We ran MACE-MPA-0+D3(BJ) (machine-learned potential) on the Na<sub>2</sub>ZrSe<sub>3</sub> (010) surface in C2/m (slab thickness = 12.0 Å) and found that its specific surface energy is 0.87 J/m².

We ran DFT-r2SCAN on a hydrogen dopant on an oxygen site (HO) (site 3 of 3) in Ta<sub>2</sub>Cr<sub>2</sub>O<sub>11</sub> in R-3m (1 out of 22) (remark: doubtful: differences from other cells or methods may come from unequal k-meshes, smearings or other settings) and found that its largest single-site spin moment (m<sub>max</sub>) is 0.816 Bohr magnetons.

We ran DFT-r2SCAN on a neutral Zn-on-Ni antisite in ScNi2Zn in P4/mmm (32-atom cell) and found that its average outward breathing displacement of the defect's nearest neighbours is 0.054 Å and its maximum host-atom displacement is 0.065 Å.

We ran DFT-HSE06 on the HfZrAuAg (110) surface in P4mm (slab thickness = 9.8 Å) and found that its workfunction is 4.30 eV.

When CaAu<sub>2</sub>Si<sub>2</sub> in I4/mmm is calculated with HSE12+SOC, the electronic density of states near the Fermi level (within about 0.2 eV) is 0.211 states/eV per atom.

When a platinum dopant on a copper site (PtCu) (site 1 of 3) in AuCu<sub>6</sub>Sn<sub>5</sub> in P-6m2 (1 out of 18) is calculated with MACE-MPA-0 (machine-learned potential), the substitution energy is -1.27 eV.

When C substituting for N (site 7 of 8) in Ti5Cr3N8 in P4mm (6.25% C) is calculated with DFT-PBEsol, the a-axis lattice constant is 2.944 Å, the lattice parameter c is 16.60 Å, the mean distance between the dopant and its 6 nearest neighbours is 2.049 Å and the per-atom volume change ΔV/V<sub>0</sub> is -0.089 %.

We ran DFT-HSE06 on a thin (110)-oriented layer of TiVO<sub>4</sub> (t<sub>film</sub> ≈ 14 Å, surface ∥ parent {112}_tet, S replacing the outermost O) and found that its magnetization M is 0.17 μB/atom.

When the MgAg<sub>3</sub>Zn<sub>3</sub> (0001) surface in P6<sub>3</sub>/m (slab thickness = 9.0 Å) is calculated with HSE12, the workfunction is 4.47 eV.

We ran DFT-r2SCAN on La4PdPSeS in P2/m and found that its electronic density of states near the Fermi level (within about 0.4 eV) is 0.636 states/eV per atom, its Hill shear modulus is 31.48 GPa, its VRH-averaged elastic modulus E is 82.41 GPa, its mixing enthalpy with respect to P2/m La<sub>4</sub>PdPS<sub>2</sub> and P2/m La<sub>4</sub>PdPSe<sub>2</sub> is 1.530 meV atom⁻¹, its ν<sub>H</sub> is 0.309 and its polycrystalline longitudinal sound velocity is 4.340 km/s.

When Mn2ClI5 in Amm2 is calculated with vdW-DF-cx, the electronic density of states near the Fermi level (within about 0.4 eV) is 0.662 states/eV per atom, the degree of spin polarisation around E<sub>F</sub> is 77.97 % and the largest single-site spin moment (m<sub>max</sub>) is 3.950 Bohr magnetons.

We ran DFT-HSE06 on the MnFe<sub>2</sub>Ga (110) surface in Fm-3m (slab thickness = 4.0 Å) (remark: not the ground state) and found that its magnetization M is 2.34 μB/atom.